Simulation summary

ωB97M(2) with measured sublimation enthalpies run on reaction Cu(hfac)2(g) + 16/3 NH3(g) → Cu(s) + 3 C2H2(g) + 4 CO(g) + 8/3 N2(g) + 12 HF(g), hfac: hexafluoroacetylacetonate (remark: the same calculation in ωB97M-V missed its lab check) finished: ΔH_r at 298 K = 4.15 eV
HSE06 on r2SCAN geometries run on amorphous-phase In2O3, O atom (bonded to 4 In; 3.37 Å from the defect) at interstitial H (charge -1; as a hydroxyl; nearest metals In at 2.6 Å, In at 2.7 Å, In at 2.8 Å, In at 3.5 Å and In at 3.6 Å) (remark: such values missed their lab check; a learned potential made the glass; the structure isn't a minimum in HSE06; it may ionize in a larger cell; metals trap two of the electrons, and in HSE06 such forms are almost never as stable as charge +1; includes a lasting rearrangement of the glass) finished: ¹⁷O quadrupole coupling constant (C_Q) = 3.60 MHz
r2SCAN+rVV10 run on a shorted capacitor of wurtzite AlN (0001) between Pt(111) electrodes, 8 cation planes thick, fcc Pt strained to fit the film, abrupt single-domain model, with 1 N removed and 1 O added for each outermost cation at its top interface, polarized toward the top interface (remark: not checked against measurements; an electrode reconstructed; an electrode reconstructed in the reference capacitor; includes any change in the interface's reconstruction) finished: energy change from the stoichiometric interface, relative to N2 and O2 at 0 K, uncorrected = -2.47 eV per N replaced
HISS run on monoclinic HfO2 in P21/c, Si on Hf's site next to a vacancy of O, on the O site with 3 Hf neighbours at a mean 2.08 Å, net spin 0 μB at charge +2 and 1 μB at charge +1 (remark: one charge is never the lowest (negative U); the host also self-traps holes; such values missed their lab check) finished: vertical emission energy for recombination of a valence band hole with the defect in charge state +1 = 3.37 eV, vertical hole photoionization energy of the defect in charge state +2 = 6.31 eV
r2SCAN + harmonic transition-state theory run on NiSi in Pnma, O migration by the interstitial mechanism, in the slowest direction, along [100] (remark: not checked against measurements) finished: log10 diffusivity (m²/s, T = 100 °C) = -18.7, log10 diffusivity (m²/s, T = 400 °C) = -13.2, log10 diffusivity (m²/s, T = 800 °C) = -10.7, effective activation energy of diffusivity, −k_B d(ln D)/d(1/T), at 400 °C = 0.90 eV, base-10 logarithm of the Arrhenius prefactor for diffusion in m²/s at 400 °C = -6.4
harmonic transition-state theory on rev-vdW-DF2 run on the reaction Al(CH3)3* → Al(CH3)2* + CH3* on Al-terminated Al3Ta(110) precovered with 8.6 Cl per nm², 1.4 nm² cell (remark: this method missed its lab check on clean surfaces' barriers; the surface itself rearranges; the layer rearranges into a lower form than its reference; the layer has a lower arrangement that the search missed; counts from the reactant's rearranged layer; the top may be too high, as its layer is in a higher form than the reactant's; may include a further rebuilding of the surface; only an estimate, as no saddle converged) finished: log10 of the forward rate constant in s⁻¹ at 200 °C = 2.3, log10 of the forward rate constant in s⁻¹ at 300 °C = 3.9, log10 of the forward rate constant in s⁻¹ at 400 °C = 5.0
r2SCAN+rVV10 run on otherwise clean AlN(10-10), reaction Al(CH3)2* → AlCH3* + CH3* (decomposition of an adsorbed fragment; the group's CH3 moves to a surface Al atom that is three or more bonds from its site, and its Al atom bonds to a surface N atom that is two bonds from its site) at two bonded surface atoms (Al-H and N-Al(CH3)2), 1.23 nm² cell (remark: not checked against measurements) finished: energy of reaction = -0.32 eV, reaction energy (to the product, at the best site found) = -0.58 eV
r2SCAN on HSE06 geometries run on m-ZrO2, defect pair of strontium replacing zirconium and tantalum replacing zirconium, charge 0, spin 1/2, about C1 symmetry, nucleus: Zr with 7 O at 2.03 to 2.47 Å, 2.04 Å from the atom with the most spin (remark: this charge is never the stable one; the isotropic part is numerically unsure by about 3 MHz; the isotropic part lacks core polarization; in a test radical the isotropic part was over 25% off the all-electron value) finished: isotropic hyperfine parameter a for zirconium-91 = 12.3 MHz
PBEsol on HSE06 geometries run on low quartz (SiO2), defect pair of boron replacing silicon and sulfur replacing oxygen, charge 0, spin 1/2, about C1 symmetry, nucleus: B with 3 O at 1.37 Å, part of the defect, 2.52 Å from the atom with the most spin finished: isotropic ¹¹B hyperfine coupling constant = -1.17 MHz, dipolar hyperfine coupling T of ¹¹B (A∥ = a_iso + 2T) = 0.71 MHz, ¹¹B nuclear quadrupole coupling eQV_zz/h = 2.93 MHz, Voronoi spin population of the atom = -0.003 electrons
r2SCAN+rVV10//rev-vdW-DF2 run on *CHCCHCHCHO + *O → *CHCCHCHCO + *OH on Pt(111) (remark: the same calculation in rev-vdW-DF2 missed its lab check) finished: activation barrier with respect to the separately adsorbed reactants = 1.65 eV
PBEsol on r2SCAN geometries run on NbAl3 in I4/mmm, beryllium replacing niobium, rich limits set by the pure elements or spontaneous vacancies, ignoring other compounds (remark: not checked against measurements) finished: dissolution energy of Be from bulk Be (Nb-rich) = 3.57 eV, dissolution energy of Be from bulk Be (Al-rich) = 1.87 eV
r²SCAN run on diamond (Fd-3m) with In on 1.56% of the C sites (2.8×10²¹ cm⁻³), periodic array of neutral dopants, at the undoped r2SCAN lattice, no spin-orbit coupling (remark: not checked against measurements; the valence band edge is ill-defined) finished: calculated average energy of the lowest minority-spin dopant band in the gap above the VB edge = 0.50 eV, calculated low-energy edge of the first minority-channel impurity band in the forbidden gap, referenced to the valence band edge = 0.24 eV, calculated upper edge of the lowest minority-spin in-gap impurity band above the VBM = 1.29 eV, occupancy f of the lowest minority-spin impurity band (IB) in the gap = 97 %, In contribution to the lowest impurity band within the band gap, minority-spin channel = 28 %, lowest minority-spin in-gap IB weight on In's neighbors = 38 %
HSE06 on r2SCAN geometries run on amorphous In-Ga-Zn oxide (In:Ga:Zn = 2:1:2), O atom (bonded to 2 In, 1 Ga and 1 Zn; 3.06 Å from the defect) at an O vacancy with one H 2.2 Å away (charge -1; as H on metal; the missing O was bonded to 3 In and 1 Ga; the metals nearest to the vacant site are Ga at 1.6 Å, In at 2.2 Å, In at 2.5 Å, In at 2.5 Å and Ga at 3.4 Å) (remark: such values missed their lab check; a learned potential made the glass; it may ionize in a larger cell; metals trap two of the electrons, and in HSE06 such forms are almost never as stable as charge +1) finished: ¹⁷O quadrupole coupling constant (C_Q) = 2.90 MHz
DFT-LDA run on rock-salt MgO:Ge with 1 Ge_Mg and 1 Mg vacancy in 16 formula units, lowest arrangement found, stress-free, space group I4/mmm, pseudocubic axes a ≤ b ≤ c, single domain at 0 K and fixed strain (remark: not checked against measurements; r2SCAN+rVV10 misses the rise in permittivity seen in real (Be,Mg)O films) finished: large-signal permittivity along b over ±1 MV/cm = 10.7, field-induced polarization along b at 1 MV/cm = 0.86 μC cm⁻², energy-storage density W at E = 1 MV/cm (E ∥ b) = 0.43 J/cm³
r2SCAN + transition-state theory with a kT/h prefactor run on In dangling bond (backed by two As and two O) near the Al2O3/In-terminated InAs(001) interface, 1.0 Å into the InAs from interface 1, the upper cation-terminated (001) face of InAs against Al2O3, total charge +1, reaction: In-H + H on an anion → bare In + H2 (remark: one path at one site in one model; may include a change elsewhere in the stack; not checked against measurements) finished: log10 of the ZPE-corrected reverse rate constant in s⁻¹ at 125 °C = -4.0, log10 of the ZPE-corrected reverse rate constant in s⁻¹ at 400 °C = 3.1
r2SCAN+rVV10 run on isolated calcium adatom on an unsupported 2H-WSe2 monolayer (remark: not checked against measurements) finished: neutral defect formation energy referenced to fcc Ca = 1.16 eV